Calculated properties

Crystal  Space group  Theory  Volume [Å³ per atom]
Cs₄PRb₂Sb  #187  r2SCAN0  48.4
BiC₂Pb₃Y₈  #38  DFT (r2SCAN)  26.6